Compound; Symmetry; Case; Method; Remark; Formation enthalpy [eV]
Cd3ZnS3Te; P1; neutral Te vacancy (next to 2 Cd and 2 Zn), 32-atom cell, from the pure elements; HSE06 hybrid DFT; doubtful: it includes the strain energy of another functional's geometry; 2.7
MgZn5S5Se; #8; neutral sulfur vacancy defect (site 4 of 5), 36-atom cell, from the pure elements; DFT-LDA; doubtful: it includes the strain energy of another functional's geometry; 4.4
LaRhNiSnSb; #129; neutral rhodium antisite on the tin site, 30-atom cell, from the pure elements; r2SCAN+SOC; doubtful: it includes the strain energy of another functional's geometry; 1.0
ordered AlP0.5As0.5; #1; neutral interstitial hydrogen atom, 32-atom cell, from the pure elements; DFT-LDA; doubtful: it includes the strain energy of another functional's geometry; 1.8
NaAlSi; #129; neutral sodium vacancy defect, 24-atom cell, from the pure elements; r2SCAN meta-GGA; doubtful; 1.2
La2Pt2Pd4B; I4/mmm; neutral N interstitial, 36-atom cell, from the pure elements; PET-OMAD-S (machine-learned potential); -; -0.5
Ru3CoNi2Al6; #38; neutral ruthenium vacancy defect (next to 8 Al, 1 Ni and 5 Ru), 24-atom cell, from the pure elements; DFT-LDA; doubtful: it includes the strain energy of another functional's geometry; 1.5
CsBeBr3; #160; neutral cesium vacancy defect, 35-atom cell, from the pure elements; N12; doubtful: it includes the strain energy of another functional's geometry; 4.7
CsRbCd2P2; P-3m1; neutral Cd-on-P antisite, 24-atom cell, from the pure elements; DFT-LDA; doubtful: it includes the strain energy of another functional's geometry; 1.6
Na2In2SiS6; #9; neutral sulfur self-interstitial, 44-atom cell, from the pure elements; r2SCAN+D3(BJ); doubtful: it includes the strain energy of another functional's geometry; 0.8
Ag2TeS2Se; Cc; neutral Ag vacancy (next to 3 S and 1 Se), 48-atom cell, from the pure elements; DFT (PBEsol); -; 0.7
Ti2Pt9Ge; #123; neutral platinum vacancy defect (site 3 of 4), 24-atom cell, from the pure elements; MACE-MPA-0 (machine-learned potential); -; 2.0